Simulation summary

Calculations on HfZr2N3 (#164) (uniaxial strain ε = +2.4% along [11-20]) with revTPSS yield a D(E) averaged from about 0.4 eV below to about 0.4 eV above EF of 0.323 states/eV per atom.
Calculations on TaNbSb2 (#44) (ε_biax = +1.6% in the (100) plane) with DFT (PBEsol) yield an E_strained − E_unstrained of 4.050 meV per atom and an average in-plane stress (tensile positive) of 2.196 GPa.
Calculations on ZrN (#194) ((0001) in-plane biaxial strain of +1.6%, no out-of-plane cell relaxation) with PET-OMAD-S (machine-learned potential) (remark: without LO-TO splitting) yield a maximum zone-center phonon frequency (no LO-TO splitting) of 618 cm-1.
Calculations on LaZrNO2 (#51) (5 GPa) with DFT (r2SCAN) yield a lattice parameter a of 5.938 angstrom, a b-axis lattice constant of 3.953 angstrom, a lattice constant c of 5.982 angstrom, a crystallographic density Dx of 6.531 g/cc, an average nearest-neighbor distance ⟨dNN⟩ of 2.141 angstrom and a shortest La–neighbor distance in the first coordination shell of 2.411 angstrom.